1. LaPdZn11 [P-1]: HSE06 N(E) within ~0.4 eV of E_F 0.287 states/eV per atom
2. Sc2PtNiZn4 [Amm2]: HISS N(E) within ~0.4 eV of E_F 0.372 states/eV per atom
3. IrRhCoAl3 [P4mm]: optPBE-vdW N(E) within ~0.4 eV of E_F 0.315 states/eV per atom, spin polarization near E_F 10.33 %, maximum atom-resolved spin moment 0.353 μB
4. ordered W0.5Mo0.5Ru3 [P-3m1], neutral Mo-on-Ru antisite (Mo_Ru) (next to 3 Mo, 8 Ru and 1 W), simulation box of 48 atoms: HSE06 N(E) within ~0.4 eV of E_F 0.779 states/eV per atom
5. Mg2Y2AgAu3 [I4mm]: LDA N(E) within ~0.4 eV of E_F 0.554 states/eV per atom
6. Mo2CrPtN [P4/mmm]: SOGGA11 N(E) within ~0.4 eV of E_F 1.006 states/eV per atom, spin polarization near E_F -0.46 %, maximum atom-resolved spin moment 0.902 μB
7. HfTi2NbN4 [P4mm], As on the N site (As_N) (next to 1 Hf, 4 Nb and 1 Ti), on 1 of 16 sublattice sites: HSE06 N(E) within ~0.4 eV of E_F 0.232 states/eV per atom
8. Fe4CoNi11 [C2/m], neutral Ni vacancy defect (v_Ni) (site 2 of 5), simulation box of 48 atoms: r2SCAN N(E) within ~0.4 eV of E_F 0.541 states/eV per atom, spin polarization near E_F -51.42 %, total spin magnetic moment of the cell 64.89 μB, maximum atom-resolved spin moment 3.220 μB
9. Mo3Al2C [P4132], In on the Al site (In_Al), on 1 of 8 sublattice sites: OFR2 N(E) within ~0.4 eV of E_F 0.656 states/eV per atom
10. CaCuO2 [Cmmm], neutral Cu vacancy defect (v_Cu) (4-fold site), simulation box of 32 atoms: BEEF-vdW N(E) within ~0.4 eV of E_F 0.292 states/eV per atom
11. Pt2Al [Pnma], Cd on the Al site (Cd_Al), on 1 of 8 sublattice sites: r2SCAN+rVV10 N(E) within ~0.4 eV of E_F 0.364 states/eV per atom
12. MoRu2 [P3m1]: vdW-DF3-opt2 N(E) within ~0.4 eV of E_F 0.926 states/eV per atom